| Crystal | Symmetry | Case | Functional | Result | experimental value |
|---|---|---|---|---|---|
| chalcopyrite AISe | I-42d | uniaxial strain ε = +0.8% along [001] | r²SCAN | onset of strong absorption (10 per μm) 1.966 eV; reflectance at 589 nm 27.12 %; refractive index at 589 nm 3.063; extinction coefficient at 589 nm 0.552; refractive index at 193 nm 2.103; extinction coefficient at 193 nm 2.025 | unstrained AgInSe2 (chalcopyrite, I-42d): refractive index = 2.62 (at 10600 nm) |
| Nb2Cr3Ru | R-3m | - | HSE06 | computed band gap 0.00 eV | - |
| Ni2InSn | Ama2 | at 4 GPa | r²SCAN | lattice constant a 4.643 Å; lattice constant b 10.23 Å; lattice constant c 5.265 Å; density 9.323 g/cm³; mean distance to the nearest neighbour 2.572 Å; mean distance from the In site to its 12 nearest neighbours 2.832 Å | - |
| Cs2PdSe2 | Immm | - | GGA-PBEsol | formation energy -0.91 eV per atom | - |
| HfMoZr2Si4 | Pmmm | on the lattice of HfMoW2Si4 | r²SCAN | computed band gap 0.00 eV | - |
| NaLiNb2S4 | P-3m1 | - | rVV10 | elastic constant C13 36.25 GPa; elastic constant C33 134.0 GPa; elastic constant C44 43.24 GPa; Poisson's ratio (Hill average) 0.230; longitudinal speed of sound in a polycrystal 5.997 km/s; transverse speed of sound in a polycrystal 3.552 km/s | - |
| Co6SiSb | P4/mmm | uniaxial ε_[001] = -2.25%, ε⊥ = 0 | SevenNet-l3i5 (machine-learned potential) | energy relative to the unstrained cell 4.635 meV/atom; uniaxial stress, positive in tension -5.602 GPa | - |
| tellurium(VI) oxide (TeO3) | R-3c | uniaxial strain ε = -1.6% along [0001] | TPSSh | computed smallest direct gap 2.586 eV | - |